Calculated properties

1. Si–N bond-breaking reaction of Si(NHSiH3)3-NH2 (a cluster representing silicon nitride) with HF and HCl in water, 3 further explicit waters, etchant at 1 mol/L, its parts already together, associative path: ωB97M-V/SMD//B3LYP-D4 (remark: this method missed its lab check; ωB97M-V's Si-N barriers are far below those from measured etch rates) largest free energy barrier at 25 °C measured from the reactants or any preceding minimum 36.4 kJ mol⁻¹, log10 of the Eyring rate constant per bond (s⁻¹) at 25 °C and 1 M preassociated etchant 6.4
2. gas-phase ligand exchange Pt(MeCp)(CH3)3 + AlH3 → PtH(CH3)3 + AlH2(MeCp): ωB97X-D3(BJ) relative entropy ΔS of the singlet TS in step 1 of 2 at 298 K and 1 bar (separated reactants as zero) -168.3 J/(mol K), ΔZPE‡ relative to separated reactants (singlet path, step 1 of 2) 9.3 kJ mol⁻¹
3. wurtzite AlN (space group P63mc), vacancy of Al next to interstitial H, charge -1, spin 1/2, about Cs symmetry, nucleus: N with 3 Al at 1.80 to 1.82 Å, 3.36 Å from the atom with the most spin, mean of 2 alike: r²SCAN on HSE06 geometries N↑ − N↓ in the atom's Voronoi cell 0.075 electrons
4. α-cristobalite SiO2(101) surface with 4.9 single silanol groups per nm², N atom (in C6H19HfN4; bonded to 2 H and N, and to Si of the surface) of the adsorbed product of the step O-Hf(NEtMe)3* + N2H4 → O-Hf(NEtMe)2(NHNH2)* + HNEtMe (earlier: Hf(NEtMe)4 binds at O-H and loses NEtMe as HNEtMe), coverage 0.61 per nm²: HSE06 ΔSCF on r²SCAN+rVV10 geometries (remark: not checked against measurements; the product may have lower forms) N 1s core-level shift with respect to N bound to 2 H and another N in gaseous N2H4 0.69 eV
5. adsorbed SiF2I2 on Si-terminated tetragonal MoSi2(112): optB88-vdW//rev-vdW-DF2 (remark: the same calculation in rev-vdW-DF2 missed its lab check on binding energies) ΔG_ads (harmonic approximation, 200 °C, 10 Pa) 0.66 eV, ΔG_ads (harmonic approximation, 300 °C, 10 Pa) 0.92 eV, ΔG_ads (harmonic approximation, 400 °C, 10 Pa) 1.17 eV
6. anatase TiO2, Al atom occupying a Ti lattice site, charge +1, spin 1, about Cs symmetry, nucleus: Ti with 6 O at 1.85 to 2.10 Å, 2.1 Å from the atom with the most spin: HSE06 (remark: a lower, rearranged state exists) p-orbital spin population in the atom's PAW sphere -0.003 electrons, d-projected spin magnetization within the atom's PAW sphere -0.022 electrons
7. reaction MoO(acac)2(OH)* → MoO2(acac)2* + H* on Mo(321), acac: acetylacetonate: harmonic transition-state theory on r²SCAN+rVV10//rev-vdW-DF2 (remark: the same calculation in rev-vdW-DF2 missed its lab check on barriers) log10 kf(200 °C) in s⁻¹ 4.4, log10 kf(300 °C) in s⁻¹ 6.0, log10 kf(400 °C) in s⁻¹ 7.1
8. clean GaN(10-10) surface with an adsorbed Mn_4 cluster, lowest form found, unreacted with the surface: PBEsol (remark: the same calculation in r2SCAN+rVV10 missed its lab check; a much lower form may have been missed; the flat form isn't level) Eb/n relative to isolated adatoms (positive = attractive) 0.55 eV, E_(N−1) + E1 − EN (adsorbed clusters and isolated adatom) 1.44 eV, cluster binding energy per atom with respect to atoms in vacuum (> 0 if bound) 3.07 eV, fragmentation energy into adsorbed clusters of 2 and 2 atoms 1.08 eV